First-principles data

Crystal & Symmetry & Case & Method & Remark & Result \\
\hline
Mo$_{2}$NbSe$_{2}$Te$_{4}$ & P3m1, no. 156 & - & r2SCAN+rVV10 & - & DOS within ~0.2 eV of E$_{F}$ 0.495 states/eV per atom \\
TiPtHg & P4/nmm & on the lattice of TiPtAu & HSE12s & - & DOS within ~0.2 eV of E$_{F}$ 0.499 states/eV per atom \\
YLiTe$_{2}$ & P4/mmm, no. 123 & - & TPSS & - & DOS within ~0.2 eV of E$_{F}$ 0.168 states/eV per atom; average v$_{F}$ 2.704 10⁵ m/s \\
La3AlO & Pm-3m & - & HSE & doubtful & DOS within ~0.2 eV of E$_{F}$ 0.389 states/eV per atom \\
AlCu & Cmme, no. 67 & - & WC & doubtful & DOS within ~0.2 eV of E$_{F}$ 0.260 states/eV per atom \\
Sc2Ni2Ge & Immm & +2% biaxial strain in the (010) plane & HSE & - & DOS within ~0.2 eV of E$_{F}$ 0.432 states/eV per atom; ΔE vs. the undeformed cell 8.636 meV per atom; average of the two in-plane principal stresses (tension taken as positive) 4.378 GPa \\
A15 IrV$_{3}$ & - & - & WC & - & DOS within ~0.2 eV of E$_{F}$ 0.677 states/eV per atom \\
AlNb$_{4}$SiC$_{2}$ & P$\bar{6}$m2, no. 187 & - & LDA & - & DOS within ~0.2 eV of E$_{F}$ 0.348 states/eV per atom \\
VMoS$_{2}$Se$_{2}$ & P3m1, no. 156 & at a pressure of 4 GPa & LDA & - & DOS within ~0.2 eV of E$_{F}$ 0.491 states/eV per atom; DOS spin polarization near E$_{F}$ -9.84 %; largest atomic spin magnetic moment 0.276 Bohr magnetons \\
NiB$_{2}$ & Pmmn, no. 59 & - & HISS & - & DOS within ~0.2 eV of E$_{F}$ 0.188 states/eV per atom \\
Au$_{4}$AgBa$_{2}$Sb$_{3}$ & P$\bar{4}$m2, no. 115 & - & GGA-PBEsol & - & DOS within ~0.2 eV of E$_{F}$ 0.279 states/eV per atom \\
Ti$_{3}$S$_{2}$Te$_{4}$ & P3m1, no. 156 & at a pressure of 4 GPa & r2SCAN+rVV10 & doubtful: the average over energy may be far from the value at the Fermi level itself, and can even change the other way & DOS within ~0.2 eV of E$_{F}$ 0.393 states/eV per atom \\